Relaxed structures from a DFT study of Sc on Ga's site at the threading edge (a-type) dislocation in GaN (P63mc)

They can include metastable forms and reference structures, such as a clean host or a free molecule. Learned potentials proposed many of the starting structures, and made any amorphous part.

The defect in the dipole's cell (Ga339N340Sc), relaxed in r2SCAN:
680
Lattice="27.1054 0 -0.0001 1.511 27.6512 -0.0001 0 0 10.3674" pbc="T T T"
Ga 16.182 1.621 0
Ga 22.867 1.611 0
Ga 12.816 1.773 0
Ga 26.252 1.758 0
Ga 2.557 1.937 0
Ga 9.425 1.949 0
Ga 4.122 4.737 0.001
Ga 7.866 4.754 0.002
Ga 19.522 7.016 -0.001
Ga 17.974 9.809 0.002
Ga 21.074 9.775 0.002
Ga 14.911 9.945 0.001
Ga 24.165 9.853 0.002
Ga 27.195 10.046 0.001
Ga 11.895 10.131 0.001
Ga 19.52 12.547 0.003
Ga 22.579 12.568 0.003
Ga 16.497 12.694 0.001
Ga 25.588 12.766 0.001
Ga 13.501 12.895 0.001
Ga 1.445 13.055 0
Ga 10.527 13.123 0.001
Ga 4.453 13.264 0
Ga 7.514 13.285 0
Ga 21.038 15.262 0
Ga 18.053 15.424 0
Ga 24.019 15.468 0
Ga 15.076 15.66 0.002
Ga 26.984 15.762 0.001
Ga 12.079 15.861 0.003
Ga 2.897 15.97 0.003
Ga 9.046 16.013 0.003
Ga 5.97 16.054 0.002
Ga 16.722 18.404 0.006
Ga 25.339 18.465 0.006
Ga 13.695 18.601 0.004
Ga 1.277 18.678 0.004
Ga 10.621 18.745 0.004
Ga 4.38 18.793 0.003
Ga 7.507 18.814 0.003
Ga 18.786 21.091 0.001
Ga 23.273 21.115 0
Ga 12.329 21.446 0
Ga 2.663 21.487 0
Ga 9.115 21.541 0.001
Ga 5.894 21.557 0
Ga 17.468 23.89 0.002
Ga 24.601 23.909 0.001
Ga 14.12 24.079 0
Ga 27.97 24.103 0
Ga 4.204 24.244 0
Ga 10.8 24.228 0
Ga 7.506 24.285 0
Ga 19.334 26.511 0.003
Ga 22.73 26.512 0.002
Ga 15.931 26.666 0.001
Ga 26.148 26.671 0.001
Ga 2.447 26.846 0.001
Ga 12.548 26.842 0
Ga 5.836 26.995 -0.001
Ga 9.174 26.994 -0.001
N 17.977 9.818 1.947
N 21.078 9.781 1.946
N 24.17 9.86 1.945
N 14.906 9.956 1.948
N 11.877 10.146 1.946
N 27.211 10.055 1.944
N 3.036 10.376 1.925
N 8.943 10.419 1.925
N 5.989 10.651 1.901
N 19.526 12.563 1.938
N 22.573 12.584 1.937
N 16.503 12.706 1.943
N 25.582 12.776 1.94
N 13.508 12.915 1.946
N 1.437 13.066 1.938
N 10.533 13.136 1.94
N 4.439 13.293 1.931
N 7.527 13.314 1.931
N 21.037 15.296 1.92
N 18.047 15.431 1.933
N 24.023 15.473 1.932
N 15.082 15.683 1.945
N 26.976 15.78 1.942
N 12.087 15.879 1.944
N 2.887 15.988 1.94
N 9.057 16.031 1.942
N 5.97 16.068 1.941
N 19.572 18.112 1.909
N 22.488 18.129 1.909
N 16.688 18.436 1.942
N 25.369 18.493 1.941
N 13.681 18.619 1.946
N 1.289 18.693 1.944
N 4.385 18.8 1.946
N 7.51 18.82 1.947
N 10.621 18.756 1.947
N 18.575 21.15 1.936
N 23.478 21.171 1.935
N 15.482 21.298 1.949
N 26.589 21.339 1.948
N 19.521 1.531 1.964
N 16.189 1.591 1.966
N 22.861 1.577 1.966
N 12.814 1.749 1.965
N 26.254 1.73 1.965
N 2.562 1.913 1.967
N 9.42 1.928 1.968
N 5.995 2.089 1.974
N 17.881 4.28 1.96
N 21.165 4.266 1.96
N 24.474 4.338 1.961
N 14.585 4.374 1.962
N 0.732 4.497 1.964
N 11.241 4.538 1.965
N 4.168 4.709 1.972
N 7.817 4.728 1.973
N 19.524 7.011 1.954
N 22.733 7.032 1.954
N 16.323 7.076 1.955
N 25.956 7.146 1.955
N 13.12 7.215 1.956
N 2.093 7.362 1.953
N 9.892 7.415 1.954
N 5.212 7.797 1.952
N 6.781 7.808 1.953
N 12.31 21.447 1.953
N 2.684 21.483 1.952
N 9.112 21.537 1.954
N 5.9 21.551 1.953
N 21.031 23.639 2.01
N 17.496 23.885 1.972
N 24.574 23.9 1.971
N 14.125 24.064 1.962
N 27.966 24.083 1.962
N 4.203 24.225 1.96
N 10.803 24.213 1.961
N 7.507 24.27 1.96
N 19.346 26.462 1.975
N 22.718 26.462 1.974
N 15.933 26.641 1.965
N 26.148 26.64 1.965
N 2.447 26.817 1.964
N 12.549 26.818 1.964
N 5.832 26.97 1.966
N 9.178 26.97 1.966
Ga 19.914 19.939 2.49
Ga 22.142 19.956 2.488
Ga 17.848 0.675 2.592
Ga 21.195 0.674 2.592
Ga 14.468 0.83 2.593
Ga 24.589 0.826 2.593
Ga 0.89 1.003 2.594
Ga 11.082 1.006 2.594
Ga 4.309 1.173 2.591
Ga 7.679 1.174 2.591
Ga 16.216 3.44 2.592
Ga 19.52 3.381 2.592
Ga 22.832 3.425 2.592
Ga 12.88 3.591 2.592
Ga 26.187 3.568 2.593
Ga 2.484 3.753 2.597
Ga 9.498 3.771 2.597
Ga 5.995 3.969 2.597
Ga 17.908 6.124 2.593
Ga 21.135 6.108 2.593
Ga 14.685 6.219 2.592
Ga 24.374 6.179 2.592
Ga 0.529 6.334 2.591
Ga 11.449 6.379 2.592
Ga 3.818 6.533 2.592
Ga 8.175 6.555 2.594
Ga 19.52 8.85 2.595
Ga 16.402 8.918 2.596
Ga 22.65 8.87 2.595
Ga 25.757 8.982 2.596
Ga 13.324 9.058 2.596
Ga 1.701 9.187 2.597
Ga 10.291 9.247 2.597
Ga 4.611 9.553 2.59
Ga 7.378 9.571 2.59
Ga 17.98 11.65 2.595
Ga 21.057 11.61 2.594
Ga 24.131 11.692 2.594
Ga 14.945 11.799 2.595
Ga 27.152 11.896 2.593
Ga 11.946 11.997 2.594
Ga 3.008 12.197 2.593
Ga 8.973 12.24 2.593
Ga 5.988 12.406 2.593
Ga 19.512 14.379 2.591
Ga 22.574 14.4 2.591
Ga 16.499 14.539 2.592
Ga 25.582 14.606 2.591
Ga 13.523 14.763 2.593
Ga 1.44 14.896 2.593
Ga 10.528 14.968 2.593
Ga 4.448 15.096 2.595
Ga 7.507 15.118 2.595
Ga 21.036 17.093 2.575
Ga 18.057 17.249 2.587
Ga 24.014 17.29 2.587
Ga 15.126 17.528 2.593
Ga 26.942 17.615 2.593
Ga 12.112 17.716 2.593
Ga 2.864 17.81 2.594
Ga 5.953 17.888 2.594
Ga 9.051 17.854 2.594
Ga 16.971 20.258 2.59
Ga 25.093 20.308 2.59
Ga 1.124 20.516 2.588
Ga 13.851 20.451 2.587
Ga 4.311 20.627 2.59
Ga 7.504 20.649 2.591
Ga 10.688 20.586 2.59
Ga 19.147 22.914 2.601
Ga 22.917 22.933 2.6
Ga 15.749 23.118 2.586
Ga 26.33 23.155 2.586
Ga 2.569 23.311 2.588
Ga 12.425 23.279 2.588
Ga 5.866 23.384 2.59
Ga 9.142 23.372 2.59
Ga 21.032 25.54 2.598
Ga 17.591 25.721 2.589
Ga 24.48 25.732 2.589
Ga 14.2 25.898 2.591
Ga 27.891 25.914 2.591
Ga 4.17 26.064 2.591
Ga 7.505 26.112 2.59
Ga 10.834 26.054 2.59
N 17.912 6.128 4.546
N 21.128 6.115 4.546
N 14.71 6.218 4.545
N 24.349 6.184 4.545
N 0.448 6.325 4.541
N 11.534 6.366 4.542
N 3.561 6.491 4.522
N 8.437 6.511 4.523
N 19.516 8.844 4.539
N 16.404 8.907 4.539
N 22.644 8.864 4.538
N 13.341 9.043 4.538
N 25.742 8.97 4.536
N 1.662 9.168 4.532
N 10.333 9.224 4.534
N 4.54 9.539 4.502
N 7.454 9.556 4.503
N 17.969 11.633 4.534
N 21.057 11.596 4.533
N 24.14 11.675 4.532
N 14.939 11.783 4.536
N 27.158 11.881 4.533
N 11.942 11.977 4.537
N 3.005 12.191 4.524
N 8.979 12.234 4.525
N 5.99 12.37 4.513
N 19.5 14.35 4.523
N 22.588 14.372 4.522
N 16.494 14.527 4.531
N 25.59 14.597 4.53
N 13.516 14.744 4.537
N 1.446 14.886 4.532
N 10.522 14.956 4.534
N 4.454 15.08 4.529
N 7.5 15.101 4.529
N 21.038 17.016 4.493
N 18.083 17.246 4.516
N 23.991 17.289 4.516
N 15.144 17.514 4.538
N 26.925 17.607 4.535
N 12.117 17.705 4.54
N 2.859 17.803 4.537
N 9.048 17.845 4.538
N 5.95 17.882 4.537
N 20.245 19.859 4.54
N 21.816 19.87 4.539
N 17.123 20.247 4.545
N 24.945 20.301 4.544
N 13.898 20.448 4.548
N 28.184 20.517 4.546
N 4.297 20.631 4.545
N 10.699 20.587 4.546
N 7.502 20.652 4.546
N 17.845 0.7 4.56
N 21.197 0.7 4.56
N 14.468 0.853 4.557
N 24.588 0.855 4.556
N 0.889 1.031 4.558
N 11.083 1.03 4.558
N 4.313 1.206 4.562
N 7.675 1.205 4.562
N 19.519 3.397 4.554
N 22.83 3.444 4.553
N 16.217 3.456 4.553
N 12.888 3.605 4.554
N 26.178 3.587 4.553
N 2.47 3.768 4.561
N 9.512 3.782 4.561
N 5.995 4.028 4.574
N 19.198 22.939 4.578
N 22.869 22.959 4.577
N 15.77 23.127 4.555
N 26.31 23.168 4.554
N 2.561 23.328 4.552
N 12.432 23.291 4.552
N 5.864 23.399 4.551
N 9.142 23.385 4.551
N 21.032 25.578 4.583
N 17.597 25.743 4.557
N 24.474 25.759 4.557
N 14.202 25.92 4.556
N 27.887 25.941 4.555
N 4.172 26.091 4.556
N 7.505 26.134 4.555
N 10.831 26.078 4.556
Ga 4.885 7.715 5.086
Ga 7.111 7.731 5.088
Ga 16.186 1.615 5.183
Ga 19.521 1.554 5.184
Ga 22.862 1.605 5.183
Ga 12.817 1.771 5.183
Ga 26.25 1.756 5.184
Ga 2.556 1.937 5.183
Ga 9.425 1.948 5.183
Ga 5.995 2.123 5.181
Ga 17.882 4.294 5.182
Ga 21.162 4.281 5.182
Ga 14.591 4.387 5.18
Ga 24.466 4.356 5.18
Ga 0.711 4.511 5.178
Ga 11.262 4.547 5.178
Ga 4.122 4.736 5.184
Ga 7.866 4.754 5.185
Ga 19.522 7.015 5.183
Ga 22.72 7.037 5.182
Ga 16.334 7.077 5.182
Ga 25.911 7.148 5.18
Ga 13.167 7.212 5.179
Ga 1.946 7.353 5.18
Ga 10.042 7.402 5.181
Ga 17.974 9.809 5.186
Ga 21.074 9.775 5.186
Ga 14.911 9.945 5.185
Ga 24.165 9.852 5.186
Ga 27.195 10.046 5.185
Ga 11.895 10.132 5.185
Ga 3.013 10.375 5.18
Ga 8.969 10.416 5.18
Ga 5.99 10.575 5.168
Ga 19.519 12.546 5.186
Ga 22.58 12.567 5.186
Ga 16.497 12.695 5.185
Ga 25.588 12.766 5.184
Ga 13.501 12.896 5.185
Ga 1.445 13.056 5.183
Ga 10.527 13.124 5.185
Ga 4.452 13.265 5.183
Ga 7.514 13.286 5.184
Ga 21.038 15.26 5.184
Ga 18.053 15.424 5.184
Ga 24.019 15.468 5.184
Ga 15.078 15.663 5.185
Ga 26.982 15.765 5.184
Ga 12.08 15.862 5.187
Ga 2.896 15.972 5.186
Ga 9.047 16.014 5.187
Ga 5.969 16.054 5.186
Ga 19.648 18.096 5.18
Ga 22.416 18.113 5.181
Ga 16.73 18.413 5.187
Ga 25.33 18.474 5.187
Ga 13.699 18.604 5.187
Ga 1.273 18.681 5.187
Ga 10.622 18.746 5.187
Ga 4.379 18.794 5.187
Ga 7.507 18.814 5.187
Ga 18.842 21.106 5.179
Ga 23.217 21.128 5.178
Ga 15.567 21.285 5.182
Ga 26.507 21.331 5.182
Ga 12.334 21.447 5.183
Ga 2.658 21.487 5.183
Ga 9.116 21.541 5.184
Ga 5.893 21.557 5.184
Ga 21.032 23.697 5.212
Ga 17.51 23.899 5.182
Ga 24.561 23.918 5.182
Ga 14.134 24.078 5.182
Ga 27.957 24.102 5.182
Ga 4.2 24.243 5.183
Ga 10.804 24.228 5.183
Ga 7.506 24.285 5.183
Ga 19.34 26.495 5.183
Ga 22.725 26.497 5.184
Ga 15.935 26.664 5.185
Ga 26.145 26.668 5.185
Ga 2.445 26.844 5.184
Ga 12.55 26.84 5.184
Ga 5.835 26.995 5.183
Ga 9.174 26.993 5.183
N 16.188 1.592 7.149
N 22.862 1.579 7.149
N 12.814 1.75 7.148
N 26.254 1.73 7.148
N 17.881 4.28 7.144
N 21.165 4.266 7.144
N 24.474 4.338 7.144
N 14.584 4.374 7.145
N 0.732 4.498 7.147
N 11.241 4.538 7.148
N 19.524 7.011 7.138
N 22.733 7.032 7.138
N 16.323 7.076 7.139
N 25.956 7.146 7.138
N 13.12 7.215 7.14
N 2.093 7.362 7.136
N 9.892 7.415 7.138
N 5.212 7.797 7.135
N 6.781 7.808 7.137
N 17.977 9.818 7.131
N 21.078 9.781 7.13
N 24.17 9.86 7.129
N 14.906 9.956 7.132
N 11.877 10.146 7.13
N 27.211 10.055 7.127
N 3.036 10.376 7.108
N 8.943 10.419 7.109
N 5.988 10.651 7.085
N 19.526 12.563 7.121
N 22.573 12.584 7.121
N 16.503 12.706 7.126
N 25.582 12.776 7.123
N 13.508 12.915 7.129
N 1.437 13.066 7.121
N 10.533 13.136 7.123
N 4.438 13.293 7.114
N 7.526 13.314 7.115
N 21.037 15.296 7.104
N 18.047 15.431 7.117
N 24.023 15.473 7.115
N 15.081 15.682 7.128
N 26.976 15.779 7.125
N 12.086 15.879 7.128
N 2.887 15.988 7.124
N 9.057 16.031 7.126
N 5.97 16.068 7.125
N 19.572 18.113 7.094
N 22.488 18.13 7.094
N 16.687 18.433 7.123
N 25.371 18.49 7.122
N 13.681 18.619 7.129
N 1.289 18.692 7.127
N 4.385 18.8 7.13
N 7.51 18.82 7.131
N 10.621 18.756 7.131
N 18.57 21.137 7.104
N 23.483 21.158 7.104
N 15.48 21.298 7.133
N 26.591 21.339 7.132
N 12.309 21.447 7.136
N 2.685 21.483 7.135
N 9.111 21.537 7.137
N 5.9 21.551 7.137
N 17.479 23.893 7.142
N 24.591 23.908 7.141
N 14.121 24.066 7.142
N 27.97 24.084 7.142
N 4.204 24.225 7.143
N 10.802 24.213 7.143
N 7.507 24.27 7.144
N 15.932 26.642 7.15
N 26.149 26.641 7.149
N 2.448 26.817 7.147
N 12.549 26.818 7.147
N 5.832 26.97 7.15
N 9.178 26.97 7.15
N 19.521 1.531 7.15
N 2.562 1.913 7.151
N 9.42 1.928 7.151
N 5.994 2.089 7.158
N 4.168 4.709 7.156
N 7.817 4.728 7.157
N 21.031 23.638 7.219
N 19.34 26.466 7.153
N 22.725 26.466 7.153
Ga 19.914 19.94 7.678
Ga 22.142 19.957 7.677
Ga 17.845 0.679 7.777
Ga 21.198 0.677 7.777
Ga 14.467 0.831 7.776
Ga 24.59 0.828 7.777
Ga 0.891 1.003 7.777
Ga 11.082 1.007 7.777
Ga 4.309 1.173 7.775
Ga 7.679 1.175 7.774
Ga 16.215 3.441 7.776
Ga 19.52 3.381 7.776
Ga 22.833 3.426 7.776
Ga 12.879 3.591 7.776
Ga 26.187 3.568 7.776
Ga 2.484 3.753 7.78
Ga 9.498 3.771 7.78
Ga 5.995 3.969 7.781
Ga 17.908 6.124 7.777
Ga 21.135 6.108 7.776
Ga 14.685 6.219 7.776
Ga 24.374 6.179 7.776
Ga 0.529 6.334 7.775
Ga 11.449 6.379 7.775
Ga 3.818 6.533 7.776
Ga 8.175 6.555 7.778
Ga 19.52 8.85 7.779
Ga 16.402 8.918 7.779
Ga 22.65 8.87 7.779
Ga 25.757 8.982 7.78
Ga 13.324 9.058 7.78
Ga 1.701 9.187 7.781
Ga 10.291 9.247 7.781
Ga 4.611 9.553 7.774
Ga 7.378 9.571 7.774
Ga 17.98 11.65 7.779
Ga 21.057 11.61 7.778
Ga 24.131 11.692 7.778
Ga 14.945 11.799 7.779
Ga 27.152 11.896 7.777
Ga 11.946 11.997 7.777
Ga 3.008 12.196 7.776
Ga 8.973 12.24 7.777
Ga 5.988 12.406 7.776
Ga 19.512 14.379 7.775
Ga 22.574 14.4 7.775
Ga 16.499 14.539 7.776
Ga 25.582 14.606 7.775
Ga 13.523 14.763 7.776
Ga 1.44 14.896 7.776
Ga 10.528 14.967 7.777
Ga 4.448 15.096 7.778
Ga 7.507 15.118 7.779
Ga 21.036 17.093 7.758
Ga 18.057 17.249 7.771
Ga 24.014 17.29 7.771
Ga 15.125 17.526 7.776
Ga 26.943 17.613 7.776
Ga 12.111 17.716 7.776
Ga 2.865 17.81 7.778
Ga 5.953 17.888 7.777
Ga 9.051 17.854 7.778
Ga 16.966 20.252 7.768
Ga 25.098 20.302 7.768
Ga 13.848 20.45 7.77
Ga 1.127 20.515 7.771
Ga 4.311 20.627 7.773
Ga 7.504 20.649 7.774
Ga 10.687 20.586 7.773
Ga 19.083 22.898 7.77
Ga 22.981 22.918 7.769
Ga 15.736 23.119 7.768
Ga 26.342 23.156 7.769
Ga 2.572 23.311 7.771
Ga 12.422 23.279 7.771
Ga 5.867 23.384 7.773
Ga 9.141 23.372 7.773
Ga 21.032 25.573 7.767
Ga 17.588 25.723 7.777
Ga 24.484 25.735 7.778
Ga 14.198 25.899 7.775
Ga 27.893 25.915 7.775
Ga 4.171 26.064 7.774
Ga 7.505 26.113 7.774
Ga 10.833 26.054 7.774
N 17.836 0.712 9.744
N 21.206 0.713 9.744
N 14.466 0.856 9.74
N 24.591 0.857 9.74
N 0.89 1.033 9.741
N 11.082 1.031 9.741
N 4.314 1.206 9.746
N 7.674 1.206 9.746
N 19.519 3.399 9.737
N 22.832 3.449 9.737
N 16.214 3.461 9.737
N 12.887 3.606 9.737
N 26.179 3.588 9.737
N 2.471 3.768 9.744
N 9.511 3.782 9.745
N 17.912 6.129 9.73
N 21.128 6.116 9.73
N 14.709 6.22 9.729
N 24.35 6.185 9.728
N 0.448 6.326 9.725
N 11.533 6.366 9.726
N 3.562 6.492 9.705
N 8.437 6.512 9.707
N 19.517 8.844 9.723
N 16.404 8.907 9.723
N 22.644 8.864 9.722
N 13.341 9.043 9.722
N 25.742 8.971 9.72
N 1.662 9.168 9.716
N 10.333 9.223 9.718
N 4.54 9.538 9.686
N 7.454 9.555 9.687
N 17.969 11.633 9.718
N 21.057 11.597 9.717
N 24.14 11.675 9.716
N 14.939 11.783 9.72
N 27.158 11.881 9.717
N 11.942 11.976 9.721
N 3.005 12.191 9.707
N 8.979 12.233 9.709
N 5.99 12.37 9.696
N 19.501 14.352 9.706
N 22.588 14.373 9.706
N 16.493 14.527 9.715
N 25.591 14.596 9.713
N 13.514 14.742 9.721
N 1.448 14.884 9.715
N 10.521 14.955 9.718
N 4.455 15.079 9.712
N 7.5 15.101 9.713
N 21.038 17.019 9.676
N 18.083 17.246 9.7
N 23.992 17.289 9.7
N 15.139 17.509 9.721
N 26.931 17.601 9.718
N 12.114 17.704 9.723
N 2.862 17.801 9.72
N 9.047 17.845 9.722
N 5.951 17.882 9.721
N 20.238 19.87 9.729
N 21.821 19.882 9.729
N 17.097 20.23 9.727
N 24.97 20.283 9.725
N 13.888 20.444 9.73
N 28.194 20.513 9.729
N 4.3 20.63 9.729
N 10.696 20.586 9.73
N 7.502 20.652 9.729
N 19.056 22.899 9.726
N 23.011 22.922 9.725
N 15.737 23.126 9.738
N 26.342 23.167 9.737
N 2.57 23.328 9.735
N 12.423 23.291 9.736
N 5.866 23.399 9.734
N 9.14 23.385 9.735
N 21.032 25.649 9.741
N 17.591 25.741 9.745
N 24.481 25.757 9.745
N 14.198 25.921 9.74
N 27.892 25.942 9.74
N 4.173 26.092 9.74
N 7.505 26.134 9.739
N 10.829 26.078 9.74
N 5.995 4.028 9.757
Ga 4.885 7.715 10.27
Ga 7.111 7.731 10.272
Sc 21.03 23.625 10.269
Ga 19.521 1.556 10.366
Ga 5.995 2.123 10.364
Ga 17.881 4.295 10.366
Ga 21.163 4.282 10.366
Ga 14.59 4.39 10.364
Ga 24.468 4.358 10.364
Ga 0.712 4.512 10.362
Ga 11.261 4.548 10.362
Ga 22.72 7.038 10.366
Ga 16.334 7.077 10.365
Ga 25.911 7.149 10.364
Ga 13.166 7.213 10.363
Ga 1.946 7.354 10.364
Ga 10.042 7.403 10.364
Ga 3.013 10.375 10.364
Ga 8.969 10.416 10.364
Ga 5.99 10.574 10.352
Ga 19.648 18.099 10.364
Ga 22.416 18.117 10.364
Ga 15.551 21.283 10.365
Ga 26.523 21.329 10.365
